Relaxed structures from a DFT study of O on As's site at the As core of the 30° Shockley partial in BAs (F-43m)

They can include metastable forms and reference structures, such as a clean host or a free molecule. Learned potentials proposed many of the starting structures, and made any amorphous part.

The defect in the dipole's cell (As287B288O, charge +1), relaxed in r2SCAN:
576
Lattice="18.0959 -16.6167 0.8433 17.1672 16.6167 -0.6945 0 0 13.5337" pbc="T T T"
As 10.553 7.946 -0.269
B 12.526 8.633 -0.172
B 24.26 8.668 -0.209
B 14.583 3.107 -0.061
As 14.527 5.179 -0.118
As 20.4 5.185 -0.095
B 16.483 5.866 -0.095
B 22.339 5.887 -0.138
As 16.463 7.94 -0.108
As 22.32 7.954 -0.147
B 18.417 8.626 -0.104
As 12.543 10.718 -0.15
As 18.425 10.699 -0.08
B 14.518 11.397 -0.089
B 20.376 11.386 -0.102
As 18.511 2.416 -0.022
B 20.447 3.113 -0.047
As 14.569 13.474 -0.017
As 20.408 13.455 -0.05
B 16.541 14.166 0.004
As 10.858 -0.375 0.092
As 16.667 -0.35 0.085
B 12.795 0.345 0.068
B 18.597 0.342 0.066
B 22.657 -2.41 0.224
B 10.914 -2.44 0.251
As 24.711 -5.86 0.38
B 9.009 -5.154 0.433
As 8.964 -3.055 0.441
As 26.687 -3.021 0.421
As 7.084 -5.894 0.504
B 26.682 -5.135 0.471
B 5.186 -2.493 0.587
As 5.381 -0.427 0.729
B 28.705 -2.375 0.773
B 3.45 0.321 0.826
As 34.772 -0.357 0.975
B 32.856 0.352 1.024
As 3.586 2.406 1.013
B 5.601 3.039 1.103
As 28.852 -0.295 1.157
As 5.618 5.142 1.171
B 29.116 3.19 1.299
As 29.139 5.242 1.329
B 7.589 5.84 1.321
B 25.253 5.927 1.445
B 9.566 8.655 1.389
As 9.601 2.359 1.481
As 27.182 2.526 1.489
As 11.554 5.161 1.491
As 23.323 5.203 1.54
As 13.511 7.94 1.536
As 25.236 7.979 1.451
As 21.437 2.424 1.644
B 11.616 3.072 1.559
B 23.363 3.133 1.582
As 17.469 5.178 1.607
B 13.526 5.857 1.554
B 19.417 5.868 1.597
As 19.395 7.939 1.585
B 15.477 8.626 1.579
B 21.341 8.632 1.557
As 15.49 10.705 1.605
As 21.338 10.698 1.578
B 17.453 11.391 1.621
B 21.535 0.35 1.728
As 15.575 2.414 1.657
B 17.52 3.105 1.657
As 17.5 13.468 1.685
B 19.46 14.156 1.673
B 17.756 -13.478 1.849
As 13.739 -0.356 1.788
As 19.602 -0.348 1.76
As 25.399 -0.295 1.751
B 15.675 0.342 1.763
B 10.079 0.404 1.767
As 15.797 -14.173 1.861
As 17.804 -11.405 1.913
B 19.769 -10.722 1.929
B 15.868 -7.944 1.948
As 15.849 -5.874 1.935
B 17.799 -5.187 1.923
As 11.891 -3.122 1.94
As 17.752 -3.113 1.872
B 13.826 -2.429 1.88
B 19.699 -2.423 1.869
B 13.916 -10.694 1.962
As 13.919 -8.628 1.98
As 19.785 -8.644 1.953
B 21.75 -7.961 1.996
As 21.742 -5.878 1.975
B 11.933 -5.19 1.987
B 23.703 -5.178 2.037
As 23.669 -3.096 1.965
B 25.62 -2.359 2.022
As 25.697 -8.673 2.139
B 10.013 -7.941 2.075
As 9.989 -5.875 2.08
As 27.676 -5.859 2.206
B 6.115 -5.229 2.222
B 7.911 -2.21 2.224
B 27.167 0.573 2.176
As 6.087 -3.177 2.277
B 29.661 -5.195 2.374
O 7.754 -0.771 2.359
As 29.704 -3.113 2.451
B 31.705 -2.441 2.523
As 2.419 -0.369 2.488
B 6.542 0.009 2.455
B 0.488 0.343 2.539
As 31.901 -0.355 2.696
B 30.023 0.351 2.781
As 6.629 2.251 2.784
As 30.083 2.455 2.932
B 28.167 5.939 3.036
B 8.583 3.021 3.108
B 26.211 3.293 3.14
As 8.583 5.128 3.057
As 26.207 5.299 3.133
As 10.553 7.947 3.115
B 10.553 5.848 3.151
B 22.343 5.88 3.244
As 22.319 7.945 3.235
B 12.524 8.635 3.214
B 24.264 8.641 3.173
As 12.54 10.722 3.237
As 12.615 2.4 3.303
As 24.328 2.461 3.278
B 14.571 3.1 3.325
B 20.452 3.109 3.334
As 14.521 5.174 3.267
As 20.403 5.181 3.288
B 16.478 5.863 3.289
As 16.459 7.937 3.275
B 18.414 8.624 3.28
As 18.42 10.696 3.305
B 14.515 11.399 3.298
B 20.369 11.383 3.289
B 18.612 0.342 3.443
B 24.365 0.37 3.39
As 18.515 2.415 3.359
As 14.563 13.477 3.372
As 20.391 13.452 3.355
B 16.536 14.166 3.392
As 18.718 -14.183 3.526
B 20.698 -13.496 3.547
B 16.759 -2.424 3.549
As 10.745 -0.396 3.537
As 16.675 -0.35 3.462
As 22.48 -0.337 3.457
B 12.718 0.333 3.453
B 14.851 -13.464 3.576
As 14.884 -11.393 3.633
As 20.746 -11.419 3.619
B 16.835 -10.709 3.612
As 16.846 -8.636 3.635
B 18.801 -7.952 3.639
As 18.787 -5.877 3.624
B 14.865 -5.186 3.624
B 20.743 -5.191 3.646
As 14.818 -3.116 3.575
As 20.697 -3.116 3.587
B 10.896 -2.458 3.633
B 22.644 -2.409 3.61
B 22.724 -10.747 3.681
As 22.74 -8.657 3.701
As 10.995 -8.626 3.743
B 12.941 -7.939 3.68
As 12.92 -5.875 3.668
B 24.71 -7.961 3.797
As 24.714 -5.862 3.761
B 9.007 -5.19 3.785
As 8.959 -3.112 3.797
As 26.702 -3.035 3.798
As 7.081 -5.917 3.887
B 26.688 -5.142 3.851
B 5.157 -2.491 4.019
B 27.227 0.568 4.002
B 28.733 -2.392 4.134
As 5.317 -0.414 4.13
B 3.407 0.329 4.185
As 34.759 -0.356 4.373
As 28.985 -0.319 4.42
B 32.831 0.351 4.428
As 3.575 2.411 4.384
B 5.588 3.054 4.445
As 5.612 5.153 4.53
B 29.135 3.197 4.645
As 27.214 2.517 4.72
As 29.145 5.245 4.697
B 7.586 5.842 4.701
B 9.564 8.656 4.774
As 9.624 2.352 4.888
B 11.591 3.08 4.95
As 11.558 5.162 4.878
As 23.319 5.201 4.933
B 13.523 5.86 4.939
B 25.251 5.923 4.857
As 13.512 7.94 4.92
As 25.236 7.972 4.855
B 21.338 8.622 4.94
As 25.525 -0.281 5.012
As 15.575 2.412 5.037
As 21.432 2.423 5.036
B 17.52 3.103 5.037
B 23.357 3.133 4.974
As 17.468 5.175 4.989
B 19.415 5.864 4.978
As 19.392 7.934 4.968
B 15.477 8.625 4.962
As 15.491 10.703 4.988
As 21.334 10.685 4.963
B 17.451 11.39 5.005
B 15.674 0.34 5.13
B 21.516 0.348 5.134
As 17.492 13.466 5.072
B 19.443 14.159 5.062
As 15.79 -14.173 5.249
B 17.752 -13.479 5.232
As 13.738 -0.361 5.157
As 19.592 -0.35 5.159
B 9.758 0.302 5.234
As 17.802 -11.404 5.295
B 13.92 -10.691 5.339
B 19.767 -10.72 5.309
As 19.785 -8.642 5.335
B 15.868 -7.944 5.329
As 15.849 -5.874 5.316
B 17.798 -5.188 5.306
As 11.896 -3.131 5.32
As 17.75 -3.115 5.254
As 23.682 -3.084 5.342
B 13.829 -2.432 5.258
B 19.696 -2.424 5.254
As 13.92 -8.628 5.359
B 21.751 -7.958 5.376
As 9.999 -5.903 5.447
As 21.745 -5.874 5.356
B 11.938 -5.199 5.366
B 23.709 -5.171 5.417
B 25.646 -2.347 5.384
As 25.696 -8.672 5.521
B 10.018 -7.959 5.451
As 27.673 -5.857 5.593
B 6.108 -5.253 5.609
B 8.035 -2.537 5.568
As 6.11 -3.205 5.662
B 29.654 -5.19 5.763
As 29.691 -3.103 5.846
B 31.686 -2.433 5.914
As 2.402 -0.363 5.865
B 0.489 0.347 5.917
B 6.228 0.313 5.861
As 8.037 -0.548 5.979
As 31.807 -0.34 6.108
B 29.855 0.386 6.201
As 6.529 2.373 6.172
As 30.032 2.47 6.322
As 8.573 5.131 6.442
B 28.176 5.914 6.416
B 8.564 3.024 6.481
B 26.272 3.12 6.513
As 26.243 5.204 6.51
B 10.55 5.848 6.534
As 10.551 7.946 6.498
As 14.525 5.177 6.65
B 22.337 5.878 6.629
As 22.316 7.941 6.62
B 12.525 8.633 6.596
B 24.257 8.643 6.558
As 12.541 10.718 6.617
B 24.514 0.38 6.739
As 12.627 2.4 6.681
As 18.51 2.414 6.743
As 24.35 2.442 6.654
B 14.577 3.103 6.707
B 20.446 3.11 6.718
As 20.398 5.18 6.672
B 16.481 5.864 6.672
As 16.461 7.938 6.659
B 18.415 8.624 6.664
As 18.42 10.698 6.689
B 14.516 11.397 6.678
B 20.371 11.384 6.671
As 20.396 13.457 6.731
As 16.666 -0.352 6.842
As 22.559 -0.338 6.818
B 12.781 0.329 6.844
B 18.596 0.34 6.825
As 14.564 13.474 6.751
B 16.533 14.167 6.772
As 18.718 -14.179 6.907
B 20.694 -13.488 6.925
B 16.758 -2.426 6.931
As 10.87 -0.381 6.913
B 14.827 -13.47 6.962
As 14.874 -11.395 7.017
As 20.743 -11.414 6.999
B 16.83 -10.712 6.995
As 16.843 -8.636 7.018
B 18.801 -7.952 7.022
As 12.922 -5.884 7.05
As 18.787 -5.876 7.007
B 14.865 -5.19 7.006
B 20.745 -5.189 7.028
As 14.82 -3.12 6.956
As 20.702 -3.111 6.967
B 10.924 -2.463 7.024
B 22.657 -2.41 6.99
B 22.722 -10.745 7.056
As 22.739 -8.654 7.081
As 10.997 -8.646 7.124
B 12.942 -7.95 7.062
As 24.711 -5.859 7.145
B 24.709 -7.959 7.179
B 9.046 -5.283 7.18
B 26.682 -5.134 7.237
As 9.029 -3.257 7.182
As 26.687 -3.02 7.188
As 7.086 -5.93 7.271
B 5.17 -2.472 7.383
B 28.706 -2.374 7.539
As 5.223 -0.371 7.514
B 3.334 0.345 7.593
As 34.764 -0.355 7.737
B 32.851 0.354 7.788
As 3.547 2.428 7.777
As 28.855 -0.294 7.924
B 5.552 3.105 7.85
As 5.597 5.181 7.926
B 29.116 3.192 8.067
As 29.138 5.245 8.096
B 7.581 5.85 8.086
B 25.254 5.915 8.212
As 25.24 7.962 8.218
B 9.565 8.658 8.155
As 9.644 2.36 8.261
As 27.182 2.526 8.257
B 11.606 3.088 8.326
B 23.362 3.129 8.349
As 11.563 5.167 8.258
As 23.322 5.196 8.307
B 13.527 5.865 8.321
As 13.514 7.944 8.303
B 15.478 8.629 8.346
B 21.34 8.622 8.323
As 21.337 10.685 8.344
As 15.581 2.413 8.421
As 21.436 2.422 8.411
B 17.523 3.104 8.422
As 17.47 5.177 8.373
B 19.417 5.865 8.363
As 19.394 7.935 8.352
As 15.489 10.707 8.372
B 17.45 11.393 8.389
B 19.444 14.162 8.443
As 13.772 -0.36 8.546
As 19.599 -0.35 8.524
As 25.399 -0.295 8.518
B 15.693 0.339 8.522
B 21.534 0.348 8.494
As 17.49 13.468 8.454
As 15.794 -14.171 8.626
B 17.752 -13.476 8.612
As 17.751 -3.115 8.637
B 13.844 -2.433 8.643
B 19.698 -2.425 8.635
B 9.888 0.315 8.594
As 17.802 -11.403 8.678
B 13.916 -10.694 8.729
B 19.766 -10.719 8.692
As 13.918 -8.63 8.747
As 19.783 -8.642 8.718
B 15.867 -7.945 8.715
As 15.848 -5.875 8.701
As 21.74 -5.878 8.741
B 17.798 -5.188 8.69
As 11.916 -3.141 8.706
As 23.668 -3.096 8.731
B 10.029 -7.985 8.84
B 21.749 -7.96 8.759
As 10.021 -5.945 8.844
B 11.948 -5.21 8.752
B 23.702 -5.177 8.803
B 25.62 -2.359 8.788
As 8.069 -0.562 8.819
As 25.695 -8.666 8.905
B 8.062 -2.587 8.885
B 27.167 0.573 8.943
As 27.676 -5.857 8.973
B 6.113 -5.252 8.985
As 6.117 -3.199 9.029
B 29.66 -5.194 9.14
As 29.703 -3.112 9.218
B 6.266 0.321 9.193
B 31.703 -2.44 9.291
As 2.369 -0.36 9.267
B 0.454 0.348 9.316
As 31.903 -0.354 9.466
As 6.545 2.38 9.54
B 30.024 0.352 9.55
As 30.083 2.457 9.701
As 8.577 5.134 9.821
B 28.168 5.937 9.813
B 8.577 3.028 9.854
B 26.211 3.292 9.91
As 26.207 5.298 9.904
B 10.553 5.852 9.914
As 10.552 7.95 9.881
B 24.266 8.629 9.938
As 24.327 2.461 10.046
As 14.528 5.179 10.032
B 22.344 5.876 10.011
As 16.463 7.94 10.042
As 22.321 7.94 10.002
B 12.525 8.637 9.981
B 18.417 8.627 10.046
As 12.54 10.723 10.004
B 20.375 11.387 10.05
As 12.634 2.404 10.06
As 18.517 2.415 10.126
B 14.582 3.106 10.089
B 20.453 3.108 10.101
As 20.403 5.179 10.055
B 16.482 5.867 10.055
As 18.424 10.7 10.07
B 14.515 11.4 10.066
As 14.561 13.478 10.141
As 20.406 13.459 10.106
As 16.682 -0.351 10.229
As 22.478 -0.338 10.224
B 12.797 0.333 10.218
B 18.616 0.341 10.211
B 24.364 0.369 10.157
B 16.533 14.167 10.162
As 18.703 -14.178 10.297
B 14.851 -13.464 10.345
B 20.679 -13.483 10.318
As 14.824 -3.118 10.343
B 16.763 -2.425 10.318
As 10.895 -0.376 10.285
As 14.883 -11.393 10.402
As 20.737 -11.409 10.388
B 16.835 -10.709 10.381
As 16.845 -8.636 10.404
B 18.801 -7.952 10.407
As 12.924 -5.879 10.442
As 18.786 -5.877 10.392
B 14.868 -5.188 10.394
B 20.742 -5.192 10.414
As 20.696 -3.117 10.354
B 10.934 -2.459 10.394
B 22.643 -2.41 10.377
B 22.714 -10.733 10.45
As 10.998 -8.63 10.526
As 22.736 -8.648 10.47
B 12.943 -7.942 10.452
As 24.713 -5.859 10.529
B 9.05 -5.276 10.548
As 9.037 -3.244 10.542
B 24.708 -7.957 10.564
As 7.094 -5.934 10.647
B 26.688 -5.141 10.618
As 26.701 -3.034 10.565
B 5.183 -2.468 10.752
B 27.227 0.567 10.77
B 28.733 -2.392 10.902
As 5.271 -0.373 10.876
B 3.367 0.341 10.962
As 34.755 -0.356 11.154
As 28.985 -0.319 11.188
B 32.829 0.352 11.205
As 3.557 2.423 11.156
B 5.563 3.092 11.23
As 5.602 5.173 11.309
B 29.135 3.198 11.417
As 27.214 2.517 11.489
As 29.145 5.246 11.471
B 7.583 5.848 11.466
B 9.565 8.658 11.541
As 9.653 2.363 11.631
As 11.566 5.17 11.639
B 25.252 5.927 11.627
As 25.237 7.978 11.628
B 11.61 3.094 11.704
B 23.357 3.134 11.742
As 23.32 5.203 11.701
B 13.53 5.866 11.703
B 19.418 5.868 11.745
As 13.516 7.944 11.686
As 19.396 7.938 11.734
B 15.48 8.629 11.729
B 21.342 8.627 11.704
As 21.342 10.691 11.723
As 8.064 -0.541 11.818
As 25.524 -0.281 11.78
As 15.582 2.415 11.804
As 21.432 2.424 11.804
B 17.525 3.106 11.805
As 17.471 5.178 11.756
As 15.494 10.705 11.754
B 17.455 11.392 11.771
As 17.5 13.467 11.834
B 19.456 14.16 11.82
As 13.771 -0.358 11.926
As 19.591 -0.349 11.929
B 9.879 0.318 11.93
B 15.695 0.343 11.908
B 21.516 0.349 11.903
As 15.79 -14.173 12.021
B 17.751 -13.478 12.007
As 17.75 -3.115 12.024
B 13.838 -2.43 12.029
B 19.696 -2.424 12.024
As 17.802 -11.404 12.066
B 13.92 -10.691 12.109
B 19.767 -10.72 12.083
As 13.92 -8.627 12.132
As 19.784 -8.642 12.106
B 21.751 -7.959 12.149
B 15.869 -7.943 12.1
As 15.849 -5.874 12.087
As 21.744 -5.875 12.127
B 11.94 -5.195 12.141
B 17.798 -5.188 12.075
As 11.904 -3.129 12.092
As 23.681 -3.085 12.11
B 10.016 -7.947 12.243
B 23.709 -5.171 12.185
B 8.068 -2.523 12.225
B 25.645 -2.347 12.152
As 25.695 -8.668 12.289
As 9.998 -5.884 12.252
As 27.673 -5.856 12.36
B 6.118 -5.243 12.357
As 6.136 -3.194 12.395
B 29.654 -5.189 12.53
As 29.691 -3.103 12.613
B 6.362 0.295 12.577
B 31.686 -2.433 12.682
As 2.427 -0.365 12.652
B 0.505 0.345 12.701
As 31.806 -0.341 12.88
As 6.556 2.358 12.918
B 29.854 0.384 12.971
As 30.033 2.468 13.091
B 8.569 3.025 13.214
As 8.579 5.132 13.202
B 28.174 5.921 13.191
B 26.271 3.123 13.281
As 26.242 5.209 13.28
B 10.553 5.848 13.295
As 12.632 2.407 13.439
As 24.35 2.443 13.421
B 24.514 0.381 13.506
As 22.56 -0.337 13.586
As 18.724 -14.181 13.683
B 14.827 -13.47 13.732
B 20.701 -13.493 13.707
As 14.817 -3.116 13.729
As 20.703 -3.111 13.736
B 16.757 -2.424 13.703
As 14.875 -11.396 13.787
As 20.747 -11.418 13.775
B 22.726 -10.753 13.842
B 16.831 -10.712 13.765
As 16.844 -8.637 13.788
B 18.801 -7.952 13.792
B 12.94 -7.944 13.835
As 12.919 -5.877 13.824
As 18.788 -5.876 13.776
B 14.863 -5.187 13.778
B 20.746 -5.188 13.797
As 22.741 -8.659 13.858
As 10.993 -8.635 13.905
B 24.71 -7.96 13.949
